Simulation summary

1. trigonal ordered Si<sub>0.5</sub>Ge<sub>0.5</sub>S<sub>2</sub> (space group P-3m1), 1 + 1 superlattice: TM (remark: doubtful: it includes the strain energy of another functional's geometry) enthalpy of formation -0.53 eV/atom
2. tetragonal barium metatitanate: MS2 (remark: doubtful) calculated band-gap energy 2.13 eV [experiment: band gap = 3.05 eV (ceramic, 298 K)]
3. Sn2Zn2TeSSe2 (space group P3m1), 1 + 1 superlattice: HSE calculated band-gap energy 0.36 eV
4. orthorhombic Zr<sub>4</sub>Co<sub>4</sub>NiPd (space group Pmmn), 2 + 2 superlattice: BLYP (remark: doubtful: it includes the strain energy of another functional's geometry) enthalpy of formation -0.36 eV/atom